DFT results

With r²SCAN, we obtain for a pair made of Si incorporated on the Ge sublattice and an O-site vacancy (Si_Ge–V_O) in rutile GeO2 (charge 0, C2v symmetry, local vibrational mode: the highest of 2, mainly a stretch of O-Si) (remark: its lab check passed, but had no case like this) an isotopic shift Δν in the harmonic approximation (³⁰Si relative to ²⁸Si at the Si atom of the defect) of -3.2 cm^-1 and a Δω_harm (¹⁶O → ¹⁸O at an O site 1.67 Å from the defect Si) of -33.0 cm^-1.

Calculations on a pair made of N incorporated on the O sublattice and Si incorporated on the Hf sublattice (N_O–Si_Hf) in HfZrO4 (Pc, #7) (polar orthorhombic phase, Hf and Zr in alternate (001) planes, charge +2, at a 4-fold site of O, C1 symmetry, local vibrational mode: the 4th highest of 4) with r²SCAN (remark: its lab check passed, but had no case like this) yield a change in harmonic vibrational frequency on ¹⁵N labelling of the ¹⁴N atom of the defect of -0.7 cm^-1 and an isotopic shift Δν in the harmonic approximation (³⁰Si relative to ²⁸Si at the Si atom of the defect) of -4.0 cm^-1.

Calculations on a pair made of interstitial O and interstitial O (O_i–O_i) in bixbyite In2O3 (Ia-3, #206) (charge -2, C1 symmetry, local vibrational mode: the 4th highest of 5, mostly of atoms other than the defect's O and O) with r²SCAN (remark: its lab check passed, but had no case like this) yield a change in harmonic vibrational wavenumber when oxygen-18 replaces both oxygen-16 atoms of the defect of -1.2 cm^-1.

Calculations on As on Si's site next to interstitial N in 4H-SiC (P63mc) (4H polytype, charge +1, C1 symmetry, local vibrational mode: the highest of 4, mainly a stretch of C-N) with r²SCAN yield a change in harmonic vibrational frequency on ¹⁵N labelling of the ¹⁴N atom of the defect of -21.3 cm^-1 and a ¹²C→¹³C isotope shift of the harmonic frequency for one C atom 1.35 Å from the defect's N of -28.6 cm^-1.